Simulation summary

1. non-crystalline In-Ga oxide of metal composition In:Ga = 1:5, Ga atom (bonded to 4 O; 3.94 Å from the defect) at interstitial H (charge -1; as H on metal; nearest metals In at 1.7 Å, Ga at 2.3 Å, Ga at 2.7 Å, Ga at 2.9 Å and Ga at 3.0 Å): r²SCAN (remark: such values missed their lab check; a learned potential made the glass; usually not the lowest form at this charge; includes a lasting rearrangement of the glass) C_Q(⁷¹Ga) -14.4 MHz, EFG asymmetry parameter η 0.42
2. H substituting for one Ti atom 0.2 Å below the (100) surface of TiN, H sits at the side of the vacancy, whose formation is included: RPBE on rescaled rev-vdW-DF2 geometries (remark: the same calculation in rev-vdW-DF2 missed its lab check on pure metals) substitution energy of H for Ti, H from gaseous ½ H2, Ti returned to solid Ti 3.12 eV
3. P at the coherent Σ3 (112)[1-10] twin STGB of W (bcc), substituting for W, 8.13 solute atoms per nm²: r²SCAN + Landauer transport (remark: this method missed its lab check on pure metals' clean boundaries; the solute changed the boundary's structure; may not be converged) excess specific resistance relative to the clean boundary 0.938 fΩ m², resistance-area product 1.93 fΩ m², mean reflection coefficient for electrons 61.8 %, Landauer conductance divided by cross-sectional area 0.3199 ×10¹⁵ S/m²
4. missing oxygen atom in amorphous In-Ga-Zn oxide with In, Ga and Zn in the atomic ratio 2:3:1, 174-atom sample no. 4: HISS (remark: a learned potential made the glass; not checked against measurements; corrected for the glass's own relaxation) activation energy for long-range migration out of the deepest trap site, charge +2 1.36 eV
5. H + Sn(CH3)4 → H2 + Sn(CH2)(CH3)3 (abstraction, gas phase): transition-state theory with Eckart tunneling on PW6B95-D3(BJ)//ωB97X-D3(BJ) log10 of the high-pressure-limit rate constant (cm³ molecule⁻¹ s⁻¹) at 100 °C -14.1, log10 of the high-pressure-limit rate constant (cm³ molecule⁻¹ s⁻¹) at 200 °C -13.3, log10 of the high-pressure-limit rate constant (cm³ molecule⁻¹ s⁻¹) at 300 °C -12.7, log10 of the high-pressure-limit rate constant (cm³ molecule⁻¹ s⁻¹) at 400 °C -12.2
6. CHCHCHCHCCH* + O* → CHCHCCHCCH* + OH* on Ir(100): harmonic transition-state theory on r²SCAN+rVV10//rev-vdW-DF2 (remark: the same calculation in rev-vdW-DF2 missed its lab check on barriers) log₁₀(k1/s⁻¹), forward step, per site with θ = 1 for each adsorbed reactant, T = 200 °C 0.9, log₁₀(k1/s⁻¹), forward step, per site with θ = 1 for each adsorbed reactant, T = 300 °C 3.0, log₁₀(k1/s⁻¹), forward step, per site with θ = 1 for each adsorbed reactant, T = 400 °C 4.5, log10(k_rev/s⁻¹) at 300 °C, per site at unit coverages 0.6
7. slab model of the monoclinic Hf0.5Zr0.5O2 (001) surface (P21/c, free-standing, 6 cation layers), Hf and Zr in alternate planes, 2×1 cell, bare, doped with 1 Y for Hf and 1 interstitial H per 53 Å² cell, dopants in the outermost cation layer at the face with the lower vacuum level before doping: r²SCAN+rVV10 (remark: not checked against measurements) effective coordination number averaged over Y sites 4.8, average nearest-neighbor bond length of Y 2.205 Å, ⟨q_Bader⟩ of Y 2.24 e, shortest yttrium–hydrogen distance 3.09 Å, mean change of the bond vectors well away from the dopants 0.02 Å
8. 4H-silicon carbide, sulfur incorporated on the carbon sublattice next to germanium incorporated on the silicon sublattice (S(C)–Ge(Si)), on the hexagonal site of C and the hexagonal site of Si, net spin 0 μB at charge +2 and 1 μB at charge +1: HISS (remark: the pair isn't bound at some charges; such values missed their lab check) reorganisation energy λ for q = +2, starting at the q = +1 equilibrium geometry 0.78 eV, Huang–Rhys factor S for relaxation in charge state +2 from the geometry of charge state +1 13, effective vibrational quantum ħΩ at charge +2 along the generalized coordinate Q between charge states +2 and +1 55 meV, effective vibrational quantum ħΩ at charge +1 along the generalized coordinate Q between charge states +2 and +1 45 meV, PL FWHM (0 K, hole capture, initial charge +1) 0.54 eV
9. Si(100)-(2×1), with one NH2 and one H on each dimer, and every NH2 on the same side of the row, band of the antisymmetric N-H stretch of NH2 bonded to Si (4 modes per cell) at the reacting site before the step N-H* + HfCl4 → N-HfCl3* + HCl, 1.2 nm² cell: rev-vdW-DF2 (remark: not checked against measurements) infrared band strength per cell for out-of-plane polarisation 3.5 km/mol
10. bond scission of adsorbed CCHCHCHCO that gives CCHCHCHC* and O* on platinum (111): rev-vdW-DF2 (remark: this method missed its lab check) forward activation barrier from the adsorbed reactant 2.25 eV
11. non-crystalline Ga-Zn oxide of metal composition Ga:Zn = 1:2, O atom (bonded to 3 Ga; 3.53 Å from the defect) at interstitial H (charge +1; as a hydroxyl; nearest metals Ga at 2.4 Å, Zn at 2.5 Å, Zn at 2.5 Å, Zn at 2.7 Å and Zn at 2.7 Å): r²SCAN (remark: not checked against measurements; a learned potential made the glass; includes a lasting rearrangement of the glass; without the cell's charged background, about 0.2 eV higher per unit of positive charge; with the core hole its sign may differ) initial-state O 1s core-level binding energy shift relative to the O average in the defect-free film 0.01 eV, initial-state oxygen 1s core-electron binding energy minus that of the same atom without the defect 0.15 eV
12. bixbyite indium sesquioxide, nitrogen incorporated on the oxygen sublattice next to molybdenum incorporated on the indium sublattice (N(O)–Mo(In)), charge +1, spin 1/2, on the In site with 6 O at a mean 2.19 Å, about C1 symmetry, nucleus: In with 6 O at 2.12 to 2.24 Å, 3.95 Å from the atom with the most spin: r²SCAN on HSE06 geometries (remark: the isotropic part lacks core polarization) isotropic hyperfine coupling constant a_iso for ¹¹⁵In 75.2 MHz, b(¹¹⁵In) (A∥ = a + 2b) 1.79 MHz
13. molybdenum phosphide in P-6m2, boron interstitial (B(i)), most stable site, B next to 3 P and 6 Mo: r²SCAN smallest ħω of the three localized B modes in a rigid host lattice 42 meV, second-lowest of the three local vibrational mode energies of B (host atoms fixed) 72 meV, highest vibrational mode energy ħω of B (host atoms fixed) 72 meV
14. hafnium dioxide in Pca2_1, yttrium incorporated on the hafnium sublattice next to tantalum incorporated on the hafnium sublattice (Y(Hf)–Ta(Hf)), charge +1, spin 1/2, about C1 symmetry, nucleus: O with 2 Hf at 2.11 to 2.15 Å, 1 Y at 2.37 Å and 1 O at 2.38 Å, with the most spin: DD-PBE0 on HSE06 geometries (remark: the electron may be partly the host's own) isotropic hyperfine parameter a for ¹⁷O -45.5 MHz, anisotropic ¹⁷O hyperfine coupling constant b (A∥ = a + 2b) -100 MHz, ¹⁷O quadrupole coupling constant -10.9 MHz, net spin within the atom's Voronoi cell 0.644 electrons
15. H_i in a-In-Sn-Zn-O (In:Sn:Zn = 3:1:2), 145-atom sample no. 3: HSE06 + transition-state theory with r²SCAN prefactors (remark: a learned potential made the glass; the activation energy is too high, to judge by measurements on In-Ga-Zn oxides) activation energy of the defect's diffusivity at charge +1, 100 to 400 °C 1.11 eV, log D0 (base 10, D0 in cm²/s) from the Arrhenius relation D = D0 exp(-Ea/kT), q = +1, 100 to 400 °C -1.3
16. reaction HfCp(NH)Cl* → Hf(HCl)CpN* on Hf/N-terminated HfN(100): harmonic transition-state theory on optB88-vdW//rev-vdW-DF2 (remark: the same calculation in rev-vdW-DF2 missed its lab check on barriers; probably too high; no saddle, and the path may rise further; a reactant or product has no intact minimum) log10 k_fwd (s⁻¹) at 200 °C -24.0, log10 k_fwd (s⁻¹) at 300 °C -17.3, log10 k_fwd (s⁻¹) at 400 °C -12.6
17. solid Fe(C5H4Br)2 (C5H4Br has SMILES Brc1ccc[cH-]1), molecular crystal, space group P21, 2 formula units per primitive cell: PBE0-D4//rev-vdW-DF2 (remark: the same calculation in rev-vdW-DF2 missed its lab check on differences between like compounds) electronic sublimation energy (no vibrational corrections) 91.5 kJ mol⁻¹, heat of sublimation at 298 K 87.1 kJ mol⁻¹, van der Waals (D4) contribution to the static-lattice sublimation energy 98.7 kJ mol⁻¹
18. bare TiO2(110) in the rutile structure, ordered monolayer of the amine C18H39N (R-NH2 → RNH2*, R = octadecyl): optB88-vdW on rev-vdW-DF2 geometries (remark: not checked against measurements; sensitive to the slab's thickness; a small difference, which magnifies errors) grafting energy per additional molecule between grafting densities of 2.61 and 3.49 nm⁻² (negative = favourable) -2.9 eV
19. In-Ga-Zn oxide (amorphous, 4:1:1 metal atomic ratio), O atom (bonded to 1 In and 3 Zn; 2.69 Å from the defect) at an O vacancy (charge +2; the missing O was bonded to 3 In and 2 Zn; nearest metals In at 2.3 Å, Zn at 2.5 Å, In at 2.5 Å, Zn at 2.5 Å and In at 2.6 Å): LAK on r²SCAN geometries (remark: such values missed their lab check; a learned potential made the glass; includes a lasting rearrangement of the glass) C_Q (e²qQ/h) of ¹⁷O 2.70 MHz
20. Pd in Fm-3m, P trapped at a vacancy, P next to 8 Pd, including the vacancy's formation, P taken from P2 gas: RPBE on rescaled r²SCAN geometries (remark: not checked against measurements; run without spin, though r2SCAN would give the crystal moments) heat of solution without zero-point correction -1.55 eV, impurity solution energy after r2SCAN zero-point correction -1.54 eV
21. m-HfO2(001)/a-SiO2 heterostructure, Hf atom (bonded to 6 O at 2.06 to 2.33 Å and 1 Si at 2.86 Å; 2.0 Å from the defect's centre; 0.9 Å into the monoclinic HfO2 from the interface) at an O vacancy (charge -1; spin moment 1 μB; 0.6 Å into the amorphous SiO2 from the interface) in a stack: PBEsol ΔSCF on HSE06 geometries (remark: atoms' shifts narrowly missed their lab check; one small model of the interface; the frozen core made Hf's shifts 21% too large in test molecules) Hf 4f binding-energy shift excluding final-state screening, vs. the same atom with no defect -0.69 eV, final-state (screening) contribution to the Hf 4f binding energy shift relative to the same atom in the defect-free structure -0.63 eV
22. sinoite (disilicon dinitride oxide), oxygen on the nitrogen site next to boron incorporated on the silicon sublattice (O(N)–B(Si)), in its lowest form at each charge: HSEsol (remark: the pair may not be bound; not checked against measurements) (0/−2) thermodynamic transition level above the valence band edge 5.70 eV, pressure coefficient of the (0/-2) charge transition level with respect to the valence band edge 26 meV/GPa, d[EC − ε(0/-2)]/dP 33 meV/GPa
23. LiF (100) surface, ligand transfer F* + SiFCl3 → Cl* + SiF2Cl2, which hands Cl to a top Li atom (originally bonded to 5 F), 1.18 nm² cell: ωB97M-V//r²SCAN+rVV10 (remark: r2SCAN+rVV10 missed its lab check on barriers; a lower path may exist; the saddle may be that of another motion) intrinsic barrier from the adsorbed state 0.86 eV, ΔETS (relative to the separated reactants) 0.45 eV, energy barrier of the back reaction from the adsorbed products 1.02 eV, overall energy barrier, desorption included (largest energy rise from any state to any later state) 0.86 eV
24. hexagonal boron nitride, oxygen incorporated on the nitrogen sublattice next to oxygen incorporated on the nitrogen sublattice (O(N)–O(N)), at the measured lattice, charge +1, spin 1/2, about Cs symmetry, nucleus: N with 3 B at 1.42 to 1.46 Å, 2.89 Å from the atom with the most spin, mean of 2 alike: PBEsol on HSE06 geometries ¹⁴N isotropic hyperfine coupling constant 0.47 MHz, ¹⁴N anisotropic hyperfine constant b (A∥ = a + 2b) -0.15 MHz, ¹⁴N nuclear quadrupole coupling constant 0.19 MHz, net spin within the atom's Voronoi cell 0.004 electrons
25. ScF3(100) at its fivefold site, reaction Sc(OiPr)* + 2 F* → Sc vacancy + ScF2(OiPr)(g) at a top Sc atom (originally bonded to 5 F), 1.62 nm² cell: ωB97M-V//r²SCAN+rVV10 (remark: not checked against measurements; includes a rearrangement of the surface; the vacancy's form may be peculiar to r2SCAN+rVV10) energy to desorb the etch product 5.70 eV
26. borophosphosilicate glass with three B and two P to 14 Si (modelled as Si28B6P4O75), reaction P-O + H2S → P-SH + H-O of one molecule with one P-O bond, at one 1.59 Å bond picked as typical, with the attacked P bonded to 4 O, and the leaving O to 1 P and 1 Si at an angle of 129° to the bond: r²SCAN+rVV10 (remark: not checked against measurements; the glass is a bond-switching model) energy of the pre-reaction complex relative to the gas-phase molecule and the bare glass 0.37 eV
27. gallium(III) phosphide in F-43m, O_P at the Ga core of the 30° Shockley partial dislocation, Burgers vector 1/6⟨112⟩, line along ⟨110⟩, glide plane (111), core structure: glide set, with its core atoms paired along the line, one defect per 15.4 Å of line: r²SCAN (remark: this method missed its lab check in Si; includes the potential of a charged line, which depends on the cell) dislocation binding energy of the defect with charge +1, positive if attractive 0.86 eV, dislocation binding energy of the defect with charge -1, positive if attractive 0.79 eV
28. (101)-oriented alpha-cristobalite SiO2 with 4.9 Q3 Si-OH surface sites per nm², band of the umbrella of CH3 bonded to Si (3 modes per cell) at the reacting site before the step O-SiMe3* + MgCp2 → O-Mg(C5H5)* + Si(C5H5)Me3 (earlier: SiMe3(NMe2) binds at O-H and loses NMe2 as HNMe2), 1.6 nm² cell: GGA-PBEsol (remark: such values missed their lab check in r2SCAN+rVV10) mean harmonic wavenumber weighted by IR intensity 1216 1/cm
29. the reaction AlH(CH3)2* → AlH(CH3)* + CH3* on Al/Ni-terminated NiAl(110) precovered with 2.4 (Cp) per nm², 1.64 nm² cell: rev-vdW-DF2 (remark: the search may have missed a lower arrangement of the layer) r(Al···C) of the scissile bond in the transition structure 2.97 Å, magnitude of the TS imaginary frequency with the slab atoms held fixed 75 1/cm, q_ads(TS), net Bader charge -0.10 e, ZPE correction to the forward barrier -0.03 eV
30. Mg,Nb co-doped antipolar orthorhombic Pbca ZrO2 with 3.12% Mg and 6.25% Nb on the cation sites, stress-free, one quasi-random Zr29Nb2MgO64 cell: r²SCAN+rVV10 V per cation 33.37 Å3
31. Cu3Al in Pmmn, unsupported nanowire of diameter 0.63 nm with its axis along [100], made, with the a axis shorter than b, 11 atoms per repeat, as Al3Cu8: r²SCAN average bond length change upon relaxation from the ideal cut -2.5 %, greatest width of the nanowire between atomic centres 5.1 Å
32. tetragonal (P4mm) PbTiO3(001) sandwiched between short-circuited Rh(001) electrodes, 16 cation planes thick, ending in TiO2 below and PbO above, fcc Rh strained to fit the film, abrupt single-domain model, polarized away from the top interface: TASK on r²SCAN+rVV10 geometries (remark: not checked against measurements; carriers spilled into the film in r2SCAN+rVV10, so barriers and fields reflect a pinned band edge, not the interface) electric field in the film perpendicular to the interfaces (positive in the polarisation direction) -5.1 MV/cm